Calculated properties

Crystal	Symmetry	Case	Method	Remark	Result
AlN(101̄0) with all outermost Al and N atoms singly capped by F and H respectively	-	etch step *NH + HBr(g) → Br (on 1 Al) + *NH-H (HBr splitting its H-Br bond), periodic slab with a lateral area of 0.93 nm²	rev-vdW-DF2//r²SCAN+rVV10	not checked against measurements	adsorption energy before reaction (negative if bound) -0.38 eV; reaction energy (from the separated reactants to the product) 1.70 eV
(101)-oriented α-cristobalite SiO₂ with 4.9 single surface silanol groups per square nanometer	-	etch step (*O)SiF3 + HCl(g) → *OH + SiClF3(g) (HCl breaking the last Si-O back bond), periodic slab with a lateral area of 1.63 nm²	RPBE//r²SCAN+rVV10	r2SCAN+rVV10 missed its lab check on barriers	activation barrier (from the adsorbed state) 1.30 eV; transition-state energy (relative to the separated reactants) 1.25 eV; reverse barrier (from the adsorbed products) 0.91 eV
O atom transfer from adsorbed HCO to the Si-terminated TaSi₂(101̄2) surface, leaving CH*	-	-	harmonic transition-state theory on optB88-vdW//rev-vdW-DF2	the same calculation in rev-vdW-DF2 missed its lab check on barriers; the surface itself rearranges	log10 of the backward rate constant in s⁻¹ (300 °C, per site at unit coverages) -6.3
low-density amorphous structure of InGaZnO₄ at 4.75 grams per cubic centimetre	-	Zn atom (bonded to 4 O at 1.90 to 2.10 Å), quenched, defect-free, sample ID 1	r²SCAN with semicore states	such values missed their lab check; a learned potential made the glass	quadrupole coupling C_Q of ⁶⁷Zn 28.4 MHz
Co(0001) (clean surface)	-	Cl atom (in ClMoO2; bonded to Mo, and to Co of the surface) of reacted MoO2Cl2 (split into ClMoO2 (on Co) and Cl (on Co)), areal coverage of 1.19 per square nanometer	r²SCAN+rVV10	other products may be lower	bond length Cl-Mo 2.33 Å; bond length Cl-Co (to the surface) 2.50 Å; height above the adsorbate-free surface's top heavy atom 2.6 Å
LuCd₂	P6/mmm	-	r²SCAN + SOC	not checked against measurements; the lattice has imaginary phonons at 295 K in one or more functionals	Fermi surface area summed over both spins 28.8 Å⁻²; mean Fermi velocity 7.97 ×10⁵ m/s; density of states at the Fermi level 0.577 states/(eV atom)
gas-phase ion-pair formation e⁻ + SiMeBr3 → SiMeBr2⁺ + Br⁻ + e⁻	-	-	CCSD(T)//ωB97X-D3(BJ)	not checked against measurements	thermochemical threshold energy at 0 K 7.82 eV
Si0.5Ge0.5(100)-(2×1), with one Cl on each dimer atom	-	recoil ejection of Cl from the surface, kick 25° from the outward normal at a random open azimuth to the Cl atom, which has 1 Cl-Ge bond to the surface and is outermost, 1.22 nm² cell at 0 K, one trajectory after a recoil of 4.577 eV	r²SCAN molecular dynamics	-	kinetic energy of the Cl along the normal (at 12.35 fs) 2.90 eV; kinetic energy of the Cl along the normal (at 27.36 fs) 1.71 eV; kinetic energy of the Cl along the normal (at 45.75 fs) 0.90 eV; kinetic energy of the Cl along the normal (at 72.04 fs) 0.51 eV; kinetic energy of the Cl along the normal (at 102.73 fs) 0.38 eV; kinetic energy of the Cl along the normal (at 142.47 fs) 0.32 eV
HfZrO4	Pc	Al on Hf's site next to F on O's site, polar orthorhombic phase, Hf and Zr in alternate (001) planes, charge 0, on the O site with 2 Hf at 2.04 to 2.13 Å and 1 Zr at 2.17 Å	r²SCAN	such values missed their lab check, which had only other elements; the frozen core may make Hf's shifts 10 to 20% too large	initial-state Hf 4f binding-energy shift from the perfect crystal (one atom 3.2 Å from the defect's centre) 0.19 eV; initial-state Hf 4f binding-energy shift from the perfect crystal (one atom 3.8 Å from the defect's centre) -0.27 eV
β-Ga2O3	C2/m	C on O's site next to interstitial Ga, charge +1, on the Ga site with 4 O at 1.84 to 1.87 Å and the O site with 3 Ga at 1.84 to 1.94 Å, atom: O with 4 Ga at 1.90 to 2.05 Å, 2.0 Å from the defect	PBEsol ΔSCF on r²SCAN geometries	such values missed their lab check	core-level O 1s binding-energy shift (relative to the same site in the perfect crystal) 0.81 eV; core-level O 1s binding-energy shift (relative to the mean over O's sites in the perfect crystal) 0.59 eV
Al3Ta	I4/mmm	off-center Cl on Ta's site, D022 structure	r²SCAN	-	relaxation volume (256-site supercell) 9.9 Å³; distance from the defect atom to the nearest Al atom 2.43 Å; displacement of the Cl defect atom from the center of its site 0.97 Å; Bader charge of the Cl defect atom -1.31 e
fluorinated bixbyite In2O3(111), with 3.4 F per nm²	-	reaction In* + 3 F* + 3 Sn(acac)2(g) → In vacancy + In(acac)3(g) + 3 SnF(acac)(g) at a top In atom (originally bonded to 3 O and 3 F), 1.78 nm² cell	ωB97M-V//r²SCAN+rVV10	r2SCAN+rVV10 missed its lab check on which materials etch	overall reaction energy per atom removed 4.43 eV
bare Cu(111) slab	-	hexafluoroacetylacetone (enol) adsorbed, lateral cell area: 0.88 nm²	transition-state theory on r²SCAN+rVV10	-	Arrhenius activation energy of molecular desorption (250 °C) 0.78 eV; log10 of the prefactor of molecular desorption in s⁻¹ (250 °C) 18.2; log10 of the rate constant of molecular desorption in s⁻¹ (150 °C) 8.9; log10 of the rate constant of molecular desorption in s⁻¹ (250 °C) 10.7; log10 of the rate constant of molecular desorption in s⁻¹ (350 °C) 11.9; log10 of the rate constant of molecular desorption in s⁻¹ (450 °C) 12.7
MgGa₂	P6₃/mmc	DFT-r2SCAN optimised crystal structure	GGA-PBEsol	-	product ρλ of resistivity and mean free path (constant mean free path, along a) 12.9 ×10⁻¹⁶ Ω m²; product ρλ of resistivity and mean free path (constant mean free path, along c) 17.9 ×10⁻¹⁶ Ω m²; product ρλ of resistivity and mean free path (constant mean free path, from the conductivity's mean over directions) 14.2 ×10⁻¹⁶ Ω m²
gaseous AlMe2(vinyl)	-	name: dimethyl(vinyl)aluminium	ωB97M-V//ωB97X-D3(BJ)	-	change in the cation's energy on relaxing from the neutral's geometry -0.89 eV
reaction chain-C6* → CCCCC* + C* on Co/Si-terminated CoSi(100)	-	chain-C6: a chain of bare carbon atoms	harmonic transition-state theory on rev-vdW-DF2	this method missed its lab check on barriers; the surface itself rearranges; the barrier may be far too high, as the path may not begin at the reactant's lowest pose	log10 of the backward rate constant in s⁻¹ (300 °C, per site at unit coverages) 8.0
amorphous 3:1:2 indium-gallium-zinc oxide	-	O atom (of a hydroxyl; neighbours Zn at 2.09 Å (which has 4 O), In at 2.20 Å (5 O), In at 2.33 Å (6 O); H at 0.984 Å; 0.98 Å from the defect) at interstitial H (charge -1; as a hydroxyl; nearest metals Zn at 2.3 Å, Zn at 2.5 Å, In at 2.8 Å, In at 2.8 Å and Zn at 2.9 Å)	r²SCAN ΔSCF	a learned potential made the glass; it may ionize in a larger cell; metals trap two of the electrons, and in HSE06 such forms are almost never as stable as charge +1; without the cell's charged background, about 0.2 eV higher per unit of positive charge	core-level O 1s binding-energy shift (relative to its element's mean in the defect-free film) 1.95 eV
a-Si₃N₄ slab terminated by NH₂ (4.3 nm⁻²) and NH (4.3 nm⁻²)	-	reaction N-H* + MoCl5 → N-MoCl4* + HCl at a full inhibitor layer of dichlorodimethylsilane (bound by SiMe2Cl2 + H* → SiC2H6Cl* + HCl; 2.6 per nm²), supercell area 1.16 nm², p_gas = 10 Pa	transition-state theory on HSE06-D3(BJ)//r²SCAN+rVV10	not checked against measurements; from a constrained structure, not a true saddle; its edge-sharing tetrahedra may be unusually reactive; one patch of a glass that a learned potential made; the slab has a lower form; with estimated vibrations	log10 of the reaction probability per collision (400 °C) -5.9
substitutional Co on the Mo site in freestanding 2H-MoS₂ monolayer	-	-	r²SCAN+rVV10	-	most stable charge with Fermi level in mid gap 0.00 e
3C-SiC:Bi (F-43m, [Bi] = 3.0×10²¹ cm⁻³, 6.25% of C sites)	-	without spin-orbit coupling, periodic arrangement of neutral dopant atoms, undoped bulk r2SCAN cell dimensions	HSE06 on r²SCAN geometries	not checked against measurements; its carriers are neither clearly free nor bound; the valence band edge is ill-defined	computed mean energy of the lowest impurity band in the gap (above the valence band edge) 0.20 eV; computed bottom of the lowest impurity band in the gap (above the valence band edge) -0.09 eV; computed top of the lowest impurity band in the gap (above the valence band edge) 0.90 eV; filling of the lowest impurity band in the gap 100 %; share on Bi of the lowest impurity band in the gap 33 %; share on Bi's neighbors of the lowest impurity band in the gap 17 %
interstitial O in amorphous In-Ga oxide (In:Ga = 1:5)	-	at a site where it rests at charge 0 as a peroxide ion, with O bonded to Ga at 1.85 Å, Ga at 2.34 Å, and O bonded to Ga at 1.96 Å, In at 2.18 Å	DD-PBE0	a learned potential made the glass; not checked against measurements, and a related check on crystals missed; a single hole may be bound too weakly; one site in one model; includes a lasting rearrangement of the glass	transition level below conduction band (0/-1) 1.69 eV; transition level below conduction band (-1/-2) 2.33 eV; transition level above valence band (0/-1) 2.76 eV; transition level above valence band (-1/-2) 2.12 eV
trisilylamine adsorbed on bare α-Al2O3(0001)	-	coverage 0.73 per nm², reacted: split into Si3NH8 (on Al and O) and H (on Al), 1 Si-H bond opened	ωB97M-V//r²SCAN+rVV10	not checked against measurements; other products may be lower	reactive adsorption energy from the gas (negative if exothermic) -2.59 eV
the reaction CHCCHC* → CCHCC* + H* on Ir(211)	-	-	optB88-vdW//rev-vdW-DF2	not checked against measurements	reaction energy (each species adsorbed separately) 0.19 eV
gaseous WCp(CO)	-	name: carbonyl(cyclopentadienyl)tungsten	PBE0-D3(BJ)//ωB97X-D3(BJ)	a ground state's spin is unsure	electronic energy of the doublet relative to the sextet 0.08 eV; electronic energy of the quartet relative to the sextet 0.31 eV